First-principles data

[r2SCAN+SOC] La4IrRh3Au2 (Cm): density of states within about 0.4 eV of the Fermi level = 0.591 states/eV per atom
[HSE06] Na3TeH (P63/mmc), I substituting for Te, 1 in 6 (remark: doubtful: it includes the strain energy of another functional's geometry): substitution energy = 1.43 eV
[HSE06] Ta2Ni3(110) (P4/nmm), t_film = 8.9 Å: computed band gap = 0.00 eV
[PBEsol] BaAlAsPO8 (P3m1): volume = 14.1 Å³/atom
[vdW-DF-C09] MoPt3 (P4/mmm): density of states within about 0.4 eV of the Fermi level = 0.824 states/eV per atom
[optB88-vdW] Pd4Mg3Al (Im-3m) (remark: doubtful: it includes the strain energy of another functional's geometry): formation energy = -0.81 eV/atom
[HISS] Mg3Y3PtPd2 (P31m): density of states within about 0.4 eV of the Fermi level = 0.569 states/eV per atom
[LDA] CaRhSn2 (Cmcm), (001) surface, 7.5 Å film: work function = 3.94 eV
[HSE06] orthorhombic La2CoO4, S-on-O substitution (6-fold site), 1 out of 16 (remark: doubtful: the cell isn't fully relaxed): net spin moment of the cell = 10 μB, largest spin moment on one atom = 2.652 μB
[LDA] Pu2Pt (Pnma): volume = 22.0 Å³/atom
[vdW-DF3-opt1] Y2ZnGe (C2/m): density of states within about 0.4 eV of the Fermi level = 0.547 states/eV per atom
[HISS] YRh4Ge2(001) (P42/mnm), t_film = 3.8 Å (remark: doubtful: it includes the strain energy of another functional's geometry): surface energy = 1.95 J/m2